Calculated properties

Task: estimate the r2SCAN on HSE06 geometries result for the Al_{Ga}–Zn_{Ga} center in monoclinic Ga2O3 (charge +1, spin 1, on the Ga site with 4 O at a mean 1.84 Å and the Ga site with 6 O at a mean 2.00 Å, about C1 symmetry, nucleus: Ga with 4 O at 1.82 to 1.92 Å, 1.92 Å from the atom with the most spin).
Answer: e²qQ/h for ⁶⁹Ga 27.6 MHz and atomic spin population (Voronoi partitioning) -0.006 electrons

Task: estimate the r2SCAN on HSE06 geometries result for the Be_{Ga} defect in Ga1 N1 (charge 0, spin 1/2, about C3v symmetry, nucleus: Ga with 4 N at 1.94 to 1.95 Å, 4.37 Å from the atom with the most spin, mean of 6 alike).
Answer: e²qQ/h for ⁶⁹Ga 2.07 MHz and atomic spin population (Voronoi partitioning) 0.001 electrons